Computed values

Compound	Symmetry	System	Theory	Result	lab value
KO8P2Sb	No. 148	-	HSE06	calculated electronic band gap 5.2 eV	-
Br3Mn	No. 2	-	r2SCAN+rVV10	largest atom-resolved magnetic moment 3.73 μB; μ0M 0.00 T; energetic preference for ferromagnetism over the lowest-lying alternative ordering -25 meV per magnetic atom	-
BaGe2Ru2	No. 70	-	r2SCAN	average interband ε2 from 800 to 2500 nm 23.6; average 700–1350 nm optical absorption per particle volume for a small spherical nanoparticle in water 6.4 μm² per μm³; average 400–700 nm optical absorption per particle volume for a small spherical nanoparticle in water 17.5 μm² per μm³	-
CsCo2NbS6	C2	temperature: 300	r2SCAN	r2SCAN-BTE phonon thermal conductivity at 300 K, maximised over all directions 1.38 W m⁻¹ K⁻¹; Tr(κL)/3 of the isotopically pure material at 300 K (BTE, r2SCAN functional) 1.04 W m⁻¹ K⁻¹; four-phonon (4ph) share of scattering among the phonons responsible for heat transport at 300 K from the Peierls–Boltzmann equation in r2SCAN 11 %; thermal-conductivity-weighted median phonon mean free path at 300 K from r2SCAN BTE calculations 6.0 nm	-
α-CdO4S	-	-	r2SCAN	ρ 4.71 g cm⁻³; energy above the lowest-energy combination of other phases -92 meV atom⁻¹; cohesive energy of the solid 4.10 eV per atom	density 4.691 g/cm³ (293 K)
PbPd(CN)4	P2/c	-	r2SCAN+rVV10	ρ 3.95 g cm⁻³; energy above the lowest-energy combination of other phases 400 meV atom⁻¹; cohesive energy of the solid 5.43 eV per atom	-
AlLiSi	No. 187	-	r2SCAN	formation energy 0.0 eV per atom	-
As4Ba2Cd2Sr	No. 12	-	r2SCAN+rVV10	volume per atom 28 Å³/atom	-